Simulation summary

When the RuY₆I₁₀ (011) surface in P1̄ (terminated by I over I, I, Y, Y and Y, from the bulk band edges) is calculated with HSE, the ionization potential is 4.30 eV.
We ran HSE on the (100) surface of CuTi2O5 in C2/c (ending in CuO over O, from the bulk band edges) and found that its ionization potential is 7.23 eV.
We ran r²SCAN on the CdCu₂SiS₄ (105) surface in I4̄2m (terminated by S over Cu, Si, S and S, from the bulk band edges) and found that its ionization potential is 5.27 eV.
We ran r²SCAN on the (01-1) surface of IrP3O9 in P-1 (ending in O over P, from the bulk band edges) and found that its ionization potential is 7.94 eV.
We ran r²SCAN on the MgAg₂GeS₄ (010) surface in Pmn2₁ (terminated by Ag₂S₂ over GeS, from the bulk band edges) and found that its ionization potential is 5.76 eV.
When the Bi₂O₆S (110) surface in C2/c (terminated by Bi over Bi and 5 O, from the bulk band edges) is calculated with HSE, the ionization potential is 6.14 eV.
When the InCuTeS (011) surface in I2₁2₁2₁ (terminated by Cu over S, from the bulk band edges) is calculated with HSE, the ionization potential is 5.38 eV.
When the (001) surface of C34H18O20Sr5 in P-1 (ending in 2 H over half a plane of H, 2 C and 2 C, from the bulk band edges) is calculated with r²SCAN+rVV10, the ionization potential is 5.78 eV.